DFT results

Crystal, Space group, Method, Volume [Å³ per atom]
rubidium tetrathioarsenate (Rb3AsS4), No. 217, AM05, 33
ScHI2, No. 160, r2SCAN+D3(BJ), 24